{"compound": "Ti3Ga5", "space_group": "Pmmm", "method": "MACE-MPA-0 (machine-learned potential)", "remark": "without LO-TO splitting", "ω_max(Γ) [cm⁻¹]": 249}
{"compound": "In8SnPb", "space_group": "C2/m", "system": "-2.4% (010) biaxial strain, out-of-plane dimension fixed", "method": "DFT-r2SCAN", "remark": "without LO-TO splitting", "ω_max(Γ) [cm⁻¹]": 123}
{"compound": "CaAuB", "space_group": "P-6m2", "method": "DFT (LDA)", "remark": "without LO-TO splitting", "ω_max(Γ) [cm⁻¹]": 427}
{"compound": "AgGa3As2Se2", "space_group": "P-4m2", "method": "PET-MAD-S 1.6 (machine-learned potential)", "remark": "without LO-TO splitting", "ω_max(Γ) [cm⁻¹]": 270}
{"compound": "KGeP", "space_group": "R3m", "method": "DFT-PBEsol", "remark": "without LO-TO splitting", "ω_max(Γ) [cm⁻¹]": 352}
{"compound": "Ba2SrPbPt2O6", "space_group": "Cm", "system": "(010) plane strained biaxially by +0.8%", "method": "DFT-HSE06", "remark": "without LO-TO splitting", "ω_max(Γ) [cm⁻¹]": 612}
{"compound": "SrRhO6I", "space_group": "P312", "method": "DFT-HSE06", "remark": "without LO-TO splitting", "ω_max(Γ) [cm⁻¹]": 702}
{"compound": "MgCdZn2S4", "space_group": "R3m", "method": "DFT-PBEsol", "remark": "without LO-TO splitting", "ω_max(Γ) [cm⁻¹]": 377}
{"compound": "Sr4Sb2O", "space_group": "I4mm", "method": "SevenNet-0+D3(BJ) (machine-learned potential)", "remark": "doubtful; without LO-TO splitting", "ω_max(Γ) [cm⁻¹]": 297}
{"compound": "KScPo2", "space_group": "P6_3/mmc", "method": "DFT-PBEsol", "remark": "without LO-TO splitting", "ω_max(Γ) [cm⁻¹]": 224}
{"compound": "Ba3Ti2S7", "space_group": "I4/mmm", "system": "pressurized to 1 GPa", "method": "DFT-r2SCAN", "remark": "without LO-TO splitting", "ω_max(Γ) [cm⁻¹]": 335}
{"compound": "BaAl2Se2Te2", "space_group": "Cccm", "system": "+2% uniaxial strain along [100]", "method": "DFT-r2SCAN", "remark": "without LO-TO splitting", "ω_max(Γ) [cm⁻¹]": 395}